{"compound": "low-density non-crystalline InGaZnO4 (mass density 4.75 g/cm³)", "system": "Zn atom (neighbours O at 1.84, 1.86 and 1.89 Å; nearest metal Zn at 2.71 Å; 2.8 Å from the defect) at an O vacancy (charge +2; the missing O was bonded to 1 Ga and 2 Zn; nearest metals Ga at 2.5 Å, Zn at 2.8 Å, Zn at 2.9 Å, In at 3.0 Å and Ga at 3.7 Å)", "method": "HSE06 on r²SCAN geometries", "remark": "such values missed their lab check; a learned potential made the glass", "quadrupole coupling C_Q of ⁶⁷Zn [MHz]": 58.3, "field-gradient asymmetry η": 0.22}